Calculated properties

Crystal	Symmetry	Case	Theory	Remark	Result
isolated slab of 6 cation layers cleaved from bulk brookite TiO2 parallel to (001)	-	2 oxygen per 50 Å² of each face exchanged for 2 fluorine apiece, indices for lattice parameters 9.2, 5.4 and 5.1 Å	r²SCAN+rVV10	not checked against measurements	average bond length in cation layer 1 from the surface with the higher vacuum level 1.883 Å; average bond length in cation layer 2 from the surface with the higher vacuum level 1.939 Å; average bond length in cation layer 3 from the surface with the higher vacuum level 1.943 Å; average bond length in cation layer 4 from the surface with the higher vacuum level 1.942 Å; average bond length in cation layer 5 from the surface with the higher vacuum level 1.935 Å; average bond length in cation layer 6 from the surface with the higher vacuum level 1.877 Å
cubic hafnium(III) nitride	Fm-3m	Au diffusion via vacancies, occupying the Hf lattice site, associated with a missing Hf atom	optB86b-vdW on r²SCAN geometries	not checked against measurements	vacancy–solute binding energy, positive for attraction 0.90 eV
tetragonal YRu2Si2	I4/mmm	cell and coordinates from the r²SCAN meta-GGA	r²SCAN + SOC + Boltzmann transport with a constant mean free path	the same calculation in r2SCAN missed its lab check	weak-field ordinary Hall coefficient at 295 K with the magnetic field along the a axis 2.04 ×10⁻¹⁰ m³/C; normal Hall coefficient at 295 K in a weak magnetic field parallel to c (negative for n-type conduction) 1.10 ×10⁻¹⁰ m³/C; ordinary Hall coefficient R_0 in the weak-field limit at 295 K, averaged over directions (negative for electron-like carriers) 1.73 ×10⁻¹⁰ m³/C
hydroxylated (001) surface of monoclinic HfO2 with 7.6 bridging OH groups per nm²	-	O atom (in ClMoO2; bonded to Mo) of the adsorbed product of the step O-H* + MoO2Cl2 → O-MoO2Cl* + HCl, surface coverage 0.95 nm⁻²	PBEsol ΔSCF on r²SCAN+rVV10 geometries	its lab check passed, but had no case like this; the product may have lower forms	O 1s binding energy (referenced to the vacuum level of the adsorbate-free surface, calibrated to one measured line) 535.76 eV; O 1s core-level shift with respect to the substrate line 0.36 eV
hexagonal SrNi2Al9	P6/mmm	cell and coordinates from the r²SCAN meta-GGA	DFT (PBEsol)	-	ρ₀λ product along a (constant mean free path approximation) 20.4 ×10⁻¹⁶ Ω m²; resistivity–mean free path product for transport along c, constant-λ approximation 15.2 ×10⁻¹⁶ Ω m²; resistivity-mean free path product ρλ in the constant-λ approximation (from the orientationally averaged conductivity) 18.3 ×10⁻¹⁶ Ω m²
pristine W(110)	-	surface W atom (bonded to H and 10 W, and to Si of the adsorbate; 0.1 Å above the adsorbate-free surface's top heavy atom; one of 2 alike) beside the adsorbed product of the step SiH2Cl2 → SiH2Cl* + Cl*, surface coverage 0.88 nm⁻²	PBEsol ΔSCF on r²SCAN+rVV10 geometries	its lab check passed, but had no case like this; the product may have lower forms	E_B(W 4f7/2) (E_F = 0, calibrated to one experimental line) 31.13 eV; W 4f7/2 core-level shift with respect to the substrate line -0.26 eV
*CH3CH2CH → *CH3CH2C + *H on Al3Ta(110) (Al-terminated)	-	-	optB88-vdW//rev-vdW-DF2	not checked against measurements	reaction energy with each species adsorbed separately 0.56 eV
monoclinic gallium sesquioxide	-	defect pair of substitutional Si on the Ga site and substitutional N on the O site (SiGa–NO), ground-state structure at each charge state q	HSE06 hybrid DFT	the pair may not be bound; the supercell may bias an open shell's anisotropy; not checked against measurements	formation energy change ΔE_form at the VBM for defect charge +1 and a -1.5% hydrostatic change in cell volume -45 meV; formation energy change ΔE_form at the VBM for defect charge +1 and a +1.5% hydrostatic change in cell volume 42 meV; change in defect formation energy at -2% biaxial strain in the (001) plane for charge state +1, with the Fermi level at the VBM 0 meV; change in defect formation energy at +2% biaxial strain in the (001) plane for charge state +1, with the Fermi level at the VBM 88 meV; formation energy change ΔE_form at the VBM for defect charge +1 (uniaxial stress ∥ [100], -1% strain) 5 meV; formation energy change ΔE_form at the VBM for defect charge +1 (uniaxial stress ∥ [100], +1% strain) -5 meV
3-atom Ta nanocluster on adsorbate-free beta-Mo2N(001)	-	minimum-energy configuration found, non-reacted with the surface	DFT (PBEsol)	the same calculation in r2SCAN+rVV10 missed its lab check; rests on an intact structure that is metastable against reacting with the surface	−E_form per atom of the adsorbed cluster, relative to isolated adatoms (positive = stable) 0.40 eV; ΔE for detaching one adatom to infinite separation on the surface 0.77 eV; E_form per atom (vs. bulk metal) 1.46 eV; E_b/n relative to isolated gas-phase atoms (positive = bound) 7.47 eV
gas-phase electron–MoHCl2 collision process yielding the MoCl2⁺ fragment ion, a neutral H atom and 2 free electrons	-	-	PBE0-D3(BJ)//ωB97X-D3(BJ)	not checked against measurements	thermochemical threshold at 0 K 11.02 eV
amorphous oxide of In and Ga in the atomic ratio 3:1	-	O atom (neighbours In at 2.12 Å (which has 6 O), In at 2.17 Å (5 O), In at 2.26 Å (6 O), In at 2.27 Å (5 O); 2.76 Å from the defect) at an O vacancy (charge +2; the missing O was bonded to 2 In and 1 Ga; nearest metals In at 2.4 Å, In at 2.5 Å, Ga at 3.0 Å, In at 3.2 Å and Ga at 3.4 Å)	r²SCAN with half a core hole	such values missed their lab check; a learned potential made the glass	chemical shift of the O K absorption edge onset vs. the same atom with the defect absent -0.02 eV; shift in the center of gravity of the O K-edge absorption relative to the same atom without the defect 0.03 eV
wurtzite aluminium nitride	-	substitutional Si on the N site (SiN), charge +1, spin 1, about Cs symmetry, nucleus: Si with 4 Al at 2.26 to 2.41 Å, part of the defect and with the most spin	DD-PBE0 on HSE06 geometries	-	spin-up minus spin-down electron count in the atom's Voronoi cell 0.956 electrons